PET-OMat-S (machine-learned potential) gives tetragonal Hf2WSi2 (P4/mbm, no. 127) a formation energy of -0.71 eV/atom.